According to r2SCAN with independent particles and HSE06's gap, where absorption reaches 1 per μm, Cs2GaNaP2 (Ibam) (gap: HSE06, wavelength: 589, thickness: 500) (remark: by direct transitions alone, 0.22 eV above the indirect gap) has a photon energy at which absorption reaches 1 per μm of 2.37 eV.